DFT-HSE06 predicts that monoclinic lithium ditellurite (Li2Te2O5) (space group C2/c, No. 15) has a computed energy gap of 3.79 eV.
DFT-r2SCAN gives Ho5Tl3 (space group Cmmm) (remark: 4f levels left out) a computed energy gap of 0.00 eV.
DFT-r2SCAN predicts that tetragonal Rb4K2Xe3Te3 (space group I4/mmm, No. 139) has a computed energy gap of 2.81 eV.
DFT-r2SCAN predicts that cubic FeRuSi2 (space group Fm-3m, No. 225) has a computed energy gap of 0.00 eV.